Calculations on cobalt at the coincidence-site-lattice interface between ruthenium (0001) and titanium (0001) (most favourable solute site, one atom per 1.01 nm² of interface, 16:13 surface-cell matching, twisted by 13.9°, Ti lattice strained 2.2% and 2.2%) with r2SCAN meta-GGA (remark: an idealized interface, with no sites tried inside the Ti) yield a shortest Co-Ti distance from the solute of 2.20 Å, a shortest Co-Ru distance from the solute of 2.46 Å, a Hirshfeld magnetic moment of the Co solute of 0.77 μB and a Voronoi volume of the Co solute of 12.3 Å³. Calculations on cobalt at the coincidence-lattice interface of ruthenium (0001) with the titanium-terminated (111) face of TiN (lowest-energy site, one solute atom per 1.01 nm², 16:13 surface unit cell match, twist angle 13.9°, TiN strain 0.3% and 0.3%) with r2SCAN meta-GGA (remark: an idealized interface, with no sites tried inside the TiN) yield a shortest Co-Ti distance from the solute of 2.40 Å, a shortest Co-Ru distance from the solute of 2.51 Å, a Bader charge of the Co solute of -0.10 e, a Hirshfeld magnetic moment of the Co solute of 1.47 μB and a Voronoi volume of the Co solute of 13.4 Å³.